Simulation summary

[DFT-LDA] NbSeTe (space group R3m), sheet, 1 layer: near-Fermi-level density of states (DOS, window half-width ≈ 0.2 eV) = 1.019 states/eV per atom